DFT results

Within ωB97M-V//r²SCAN+rVV10, the reaction [C5H9O2]* + Ru(tmm)(CO)3 → [C5H9O2]Ru(tmm)(CO)2* + CO (Ru(tmm)(CO)3 = tricarbonyl(trimethylenemethane)ruthenium) at a full inhibitor layer of pivalic acid (bound by tBuCOOH + OH* → C5H9O2* + H2O; 2.8 per nm²), less one molecule per cell, on amorphous SiO2 with 4.1 OH per 100 Å² of surface (simulation cell cross-section 1.45 nm²) (remark: not checked against measurements; an unconfirmed saddle; one patch of a glass that a learned potential made; the slab has a lower form) is found to have a transition-state energy (relative to the separated reactants) of 0.89 eV and an activation barrier (from the adsorbed state) of 1.65 eV.
Within HSE06-D3(BJ)//r²SCAN+rVV10, the reaction [C4H9O3P]H* + Hf(NEtMe)4 → [C4H9O3P]Hf(NEtMe)3* + HNEtMe (Hf(NEtMe)4 = tetrakis(ethylmethylamido)hafnium) at a full inhibitor layer of butylphosphonic acid (bound by BuPO3H2 + OH* → PC4H10O3* + H2O; 3.3 per nm²), less one molecule per cell, on amorphous HfO2 with 6.7 OH per 100 Å² of surface (simulation cell cross-section 1.19 nm²) (remark: not checked against measurements; one patch of a glass that a learned potential made; other bonds change too; the separated products may be too high) is found to have a reaction energy (from the separated reactants to the separated products) of -1.39 eV.
An O atom (bonded to 2 In and 1 Ga; to 2 In and 2 Ga without the defect; 3.28 Å from the defect) at an O vacancy holding one H (charge +1; as H on metal; the missing O was bonded to 1 Ga and 3 Zn; nearest metals Zn at 1.8 Å, Zn at 1.9 Å, Zn at 2.6 Å, Ga at 3.0 Å and In at 3.4 Å) in non-crystalline InGaZnO4 was studied in r²SCAN (remark: such values missed their lab check; a learned potential made the glass), where its quadrupole coupling C_Q of ¹⁷O equals 4.31 MHz and its field-gradient asymmetry η equals 0.70.
6-atom copper cluster on the (100) surface of copper (adsorbed without reacting with the surface) was studied in RPBE (remark: the same calculation in r2SCAN+rVV10 missed its lab check; a larger cell may hold a lower, longer shape), where its energy of the heaped or upright form less the flat-lying form equals 0.54 eV.
A Cl atom (bonded to Si of the surface; one of 2 alike) of reacted ZrCl4 (split into Cl2Zr (on Si) and 2 × Cl (on Si)) on bare Si(100), with buckled dimers (p(2×2)) (coverage 0.85 per nm²) was studied in r²SCAN ΔSCF on r²SCAN+rVV10 geometries (remark: its lab check passed, but had no case like this; other products may be lower), where its core-level Cl 2p3/2 binding energy (from the vacuum level of the adsorbate-free surface, calibrated to one measured line) equals 203.91 eV.
Within transition-state theory on r²SCAN+rVV10, tricarbonyl(trimethylenemethane)ruthenium adsorbed on a full inhibitor layer of butylphosphonic acid (bound by BuPO3H2 + OH* → PC4H10O3* + H2O; 5.6 per nm²), less one molecule per cell, on native copper oxide modeled as Cu2O(100) with 5.6 bridging OH nm⁻² (simulation cell cross-section 1.43 nm²) (remark: not checked against measurements; the reference layer relaxed to a lower form; with estimated vibrations) is found to have a Arrhenius activation energy of molecular desorption (250 °C) of 0.52 eV, a log10 of the prefactor of molecular desorption in s⁻¹ (250 °C) of 17.6, a log10 of the rate constant of molecular desorption in s⁻¹ (150 °C) of 11.4 and a log10 of the rate constant of molecular desorption in s⁻¹ (250 °C) of 12.6.
A surface Ru atom (bonded to 9 Ru, and to Cl of the adsorbate; 1.2 Å below the adsorbate-free surface's top heavy atom) beside intact adsorbed SiCl2 on (2×2)-O/Ru(0001) (0.25 ML, hcp hollow) (at a coverage of 0.99/nm²) was studied in RPBE ΔSCF on r²SCAN+rVV10 geometries (remark: its lab check passed, but had no case like this; a bond of the surface opens), where its core-level Ru 3d5/2 binding energy (from the Fermi level, calibrated to one measured line) equals 279.70 eV and its core-level Ru 3d5/2 binding-energy shift (relative to the substrate's own line) equals -0.29 eV.
Within scalar-relativistic r²SCAN, an isolated neutral S–Co atom pair (lowest-energy electronic solution found, vs. two non-interacting atoms) (remark: not checked against measurements; r2SCAN's free Co atom has a configuration that isn't the lowest in CCSD(T)) is found to have an interaction energy (0.8 Å apart) of 153.3 eV, an interaction energy (0.9 Å apart) of 88.71 eV, an interaction energy (1 Å apart) of 53.09 eV, an interaction energy (1.1 Å apart) of 32.23 eV, an interaction energy (1.2 Å apart) of 19.32 eV and an interaction energy (1.3 Å apart) of 10.82 eV.
the step in which adsorbed CH3CH2C(O)CCCHCHCH and adsorbed O react to give adsorbed CH3CH2C(O)CCCHCHC and adsorbed OH on Mo(321) was studied in rev-vdW-DF2 (remark: not checked against measurements), where its reaction energy (each species adsorbed separately) equals 0.24 eV.